Calculated properties

cubic K3PS4 (No. 217) by DFT-PBEsol -> lattice constant a 7.541 Å, density 2.142 g/cm³, mean distance to the nearest neighbour 2.446 Å
orthorhombic Cu2GeS3 (No. 44), -2.25% uniaxial strain along [010] by DFT-r2SCAN -> lattice constant a 3.751 Å, lattice constant b 10.85 Å, lattice constant c 5.344 Å, density 4.517 g/cm³, mean distance to the nearest neighbour 2.239 Å, shortest distance from Cu to its first shell of neighbours 2.267 Å; vs expt.: unstrained Cu2GeS3 (β, cubic, F-43m): density 4.45 g/cm³ (experimental)